Task: estimate the r²SCAN result for CuMoTi (P4/nmm).
Answer: calculated bandgap 0.0 eV

Q: What does G0W0 with spin-orbit coupling give for Tl3CsF4 (Cm)?
A: The calculated bandgap is 5.4 eV.

Q: What does r²SCAN give for PdCaGe (P213)?
A: The calculated bandgap is 0.0 eV.

Q: What does r2SCAN+rVV10 give for Au3BiI6 (C2/m)?
A: The calculated bandgap is 1.4 eV.

Task: estimate the HSE result for Ag5SbSe4 (Cmc21).
Answer: calculated bandgap 1.0 eV

Task: estimate the r²SCAN result for AuPd2Gd (P4/mmm).
Answer: calculated bandgap 0.0 eV

Task: estimate the HSE result for Cl2O4 (P21/m).
Answer: calculated bandgap 4.7 eV

Task: estimate the r²SCAN result for stannite-type SnFeAg2S4.
Answer: calculated bandgap 0.6 eV